{"compound": "BaCuSnP", "space_group": "P4/nmm", "method": "r²SCAN+rVV10", "real relative permittivity (n² − k²) at 633 nm": -1.3, "ε″(633 nm)": 4.4}
{"compound": "CaGaAs", "space_group": "Cmcm", "method": "r²SCAN", "reflectivity for light of wavelength 450 nm [%]": 45, "reflectivity for light of wavelength 550 nm [%]": 39, "reflectivity for light of wavelength 633 nm [%]": 37, "reflectivity for light of wavelength 650 nm [%]": 37}
{"compound": "Ba₃PuZr₂O₉", "space_group": "P3̄m1", "method": "r²SCAN", "formation energy per atom [eV atom⁻¹]": -3.49}
{"compound": "BaSn₂Cl₆", "space_group": "C2/m", "method": "r²SCAN+rVV10", "n(Ba 5p) per atom summed over filled states": 6.0, "normalized first moment of the occupied Ba 5p projected density of states about the VBM [eV]": -11.74, "n(Sn 5s) per atom summed over filled states": 1.9, "normalized first moment of the occupied Sn 5s projected density of states about the VBM [eV]": -4.29, "n(Sn 5p) per atom summed over filled states": 1.4, "n(Cl 3p) per atom summed over filled states": 5.5}
{"compound": "Y₃RuIn₃Ge₂", "space_group": "P6̄2m", "method": "r²SCAN", "remark": "metallic, and in good metals electrons carry most of the heat", "B/G ratio": 1.59, "longitudinal acoustic velocity [km/s]": 4.76, "transverse elastic wave velocity v_t [km/s]": 2.78, "mean acoustic wave velocity [km/s]": 3.09, "Debye temperature [K]": 327, "κ_L,min [W/m-K]": 0.73}
{"compound": "V₂CuSb₃", "space_group": "P4̄m2", "method": "r²SCAN", "C11 [GPa]": 185, "C12 [GPa]": 87.3, "C13 [GPa]": 57.4, "C33 [GPa]": 209, "C44 [GPa]": 67.3, "C66 [GPa]": 105}
{"compound": "Ba₂GaNbO₆", "space_group": "R3̄m", "method": "r²SCAN", "average QTAIM charge of Ba [e]": 1.61, "average QTAIM charge of Ga [e]": 1.95, "average QTAIM charge of Nb [e]": 2.82, "average QTAIM charge of O [e]": -1.33}
{"compound": "SrCu₂Ga₂", "space_group": "I4/mmm", "method": "r²SCAN", "average QTAIM charge of Sr [e]": 1.37, "average QTAIM charge of Cu [e]": -0.58, "average QTAIM charge of Ga [e]": -0.10}